PBEsol on r2SCAN geometries gives the model's only Al atom bonded to four O and two Mo in the amorphous Al2O3 in a stack of Mo(110)/a-Al₂O₃/Mo(110) (remark: atoms' shifts narrowly missed their lab check; one small model of the interface; the stack has a lower, rebuilt form; the shift's zero is unsure by a few tenths of an eV; the frozen core made Al's shifts 12% off in test molecules) an initial-state Al 2p binding-energy shift (relative to the mean line 3 to 5.5 Å from the metal in the amorphous Al2O3) of -0.06 eV.